DFT results

Q: What does vdW-DF3-opt1 give for MgTe in Fm-3m (+3% biaxial strain in the (111) plane)?
A: The E_strain is 14.03 meV/atom and the average in-plane stress (tensile positive) is 2.755 GPa.